Formula	Space group	Case	Method	Remark	Result
rhombohedral Al₂Mn₂V₃	R-3m	-	DFT-r2SCAN	doubtful	density of electronic states g(E) within roughly 0.2 eV on either side of the Fermi level 0.607 states/eV per atom; near-EF spin polarization 21.71 %; maximum local spin moment 2.883 μB
orthorhombic Co₃FeMnNi₃	Pmmm	Mg_Mn center, substituted fraction x = 1/4	DFT-r2SCAN	-	a-axis lattice constant 3.437 Å; lattice constant b 3.655 Å; length of lattice vector c 7.165 Å; average distance from the dopant site to its 12 nearest neighbors 2.573 Å; relative change in mean atomic volume 0.569 %
Au3InGaSn	P21/m	neutral Au vacancy (next to 3 Au, 3 Ga, 3 In and 1 Sn), 24-atom cell, from the pure elements	PET-OMAD-S (machine-learned potential)	-	formation energy E_f 0.91 eV
rhombohedral BaCa₂Ga₂Zn₂	R-3m	(11-20) surface, 11.4 Å thick	DFT-PBEsol	-	surface energy per unit area 0.85 J/m^2
tetragonal BeCu₂S₄Si	I-42m	I_S center, substituted fraction x = 1/20	DFT-r2SCAN	-	net spin magnetisation per cell 1 μB; maximum local spin moment 0.254 μB
CaGa₂Pt₂	-	thin film exposing the (100) face, ca. 8 Å thick, in the ordered crystal's own setting, outermost Ca sites occupied by Eu	DFT-PBEsol	-	avg. NN distance rNN 2.614 Å; geometric thickness (center to center of the outermost atoms) 6.256 Å; distance from a substituent to the closest unsubstituted atom of the slab 3.048 Å
monoclinic Fe₃Mn₂Ni₅	P2/m	-	DFT-PBEsol	doubtful: the cells may be in different spin or electronic states, so their differences needn't come from the stated change	density of electronic states g(E) within roughly 0.4 eV on either side of the Fermi level 1.112 states/eV per atom
L12 Al₃Ti	-	Re_Al center, substituted fraction x = 1/24	DFT-HSE06	-	ΔE_sub -0.70 eV
In4Al3P3As4	Cm	Ge substituting for Al (site 2 of 3), 1 in 9	DFT-PBEsol	-	ΔE_sub 1.54 eV
triclinic I₂NbSSe	P-1	2D sheet, 2-layer-thick film	r2SCAN+D3(BJ)	-	calculated minimum direct band gap 1.652 eV
Pt2NiAl4	R-3m	(10-10) surface, 4.8 Å film	HISS	doubtful: it includes the strain energy of another functional's geometry	surface energy per unit area 1.79 J/m^2
hexagonal IrLa₃Pd₂Sn₃	P-62m	(10-10) surface, 6.5 Å thick	r2SCAN+SOC	-	work function φ 2.60 eV
tetragonal CuIn₄Pd	I422	(100) surface, 6.6 Å thick	DFT-r2SCAN	doubtful	density of electronic states g(E) within roughly 0.2 eV on either side of the Fermi level 0.425 states/eV per atom
Cu2ZnGeTe4	I-4	-	revPBE0	-	calculated HOMO-LUMO gap 1.365 eV
YCo4Ni8	C2/m	neutral Ni vacancy (10-fold site), 26-atom cell, from the pure elements	DFT-HSE06	doubtful: it includes the strain energy of another functional's geometry	formation energy E_f 1.20 eV
monoclinic Al₂Ga₂PSb₃	Pm	-	DFT-PBEsol	-	mass density 4.612 g/cm3; avg. NN distance rNN 2.511 Å; a-axis lattice constant 7.309 Å; lattice constant b 4.222 Å; length of lattice vector c 13.98 Å; conventional unit-cell parameter β 100.1 °
TiRh4Al3	P4/mmm	neutral Rh vacancy, 32-atom cell, from the pure elements	OFR2	doubtful: it includes the strain energy of another functional's geometry	formation energy E_f 1.66 eV
triclinic Ga₂S₂SeTeZn	P1	-	DFT-PBEsol	-	bulk modulus 43 GPa
orthorhombic Ag₂GeHgSe₂Te₂	Fmm2	(110) surface, 9.2 Å thick	DFT (LDA)	-	ionisation energy 5.42 eV
orthorhombic Pd₂SiYb	Pnma	(010) surface, 10.3 Å thick	HISS	-	work function φ 3.69 eV
trigonal Mo₂Te₈VW	P3m1	-	r2SCAN+rVV10	-	a-axis lattice constant 3.556 Å; length of lattice vector c 28.27 Å
tetragonal B₄Rh₄Y	P4₂/nmc	C_B center, substituted fraction x = 1/16	SevenNet-0 (machine-learned potential)	-	ΔE_sub 1.73 eV
rock-salt KBr	Fm-3m	-	DFT-PBEsol	-	median energy of optical transitions 8.892 eV
tetragonal Be₂CuGaS₄	I-42m	Sn_Ga center, substituted fraction x = 1/4	GAM	-	ΔE_sub 2.25 eV